Q: What does DFT-r2SCAN give for the (100) face of Sc3Si (No. 86)?
A: The workfunction is 3.35 eV.

Task: estimate the r2SCAN+rVV10 result for the (110) surface of B2 ScIr (Pm-3m).
Answer: workfunction 4.27 eV

Task: estimate the DFT-r2SCAN result for the (131) face of CoTmGe2 (No. 63) (NSP calculation).
Answer: workfunction 4.26 eV

Q: What does r2SCAN+rVV10 give for the (01-12) face of Ni3Mg2Si (No. 166) (NSP calculation)?
A: The workfunction is 4.26 eV.

Q: What does DFT-r2SCAN give for the (001) face of LaBa3O4 (No. 12)?
A: The workfunction is 2.56 eV.

Q: What does DFT-r2SCAN give for the (101) face of AuNiHf (No. 62) (NSP calculation)?
A: The workfunction is 4.40 eV.

Q: What does RPBE give for the (011) face of SnPd5 (No. 67)?
A: The workfunction is 4.67 eV.

Q: What does DFT-r2SCAN give for the (121) face of Cd4Ag4Ba3 (No. 71)?
A: The workfunction is 2.89 eV.